First-principles data

crystal & case & theory & remark & specific resistance added to the clean boundary's [fΩ m²] & specific resistance [fΩ m²] & mean electron reflection probability [%] & Landauer conductance per area [×10¹⁵ S/m²] \\
\hline
asymmetric Σ75 grain boundary (3 -4 0)/(2 -11 10) (52.2°) of Cu (fcc) with O at the interface & lowest arrangement found, 4.17 solute atoms per nm² & r2SCAN + Landauer transport & this method missed its lab check on pure metals' clean boundaries; the solute changed the boundary's structure & 0.484 & 0.680 & 44.3 & 0.6511 \\